Computed values

DFT-HSE06 predicts that KLaO$_2$ [P6$_3$/mmc] has a calculated direct band gap of 5.27 eV.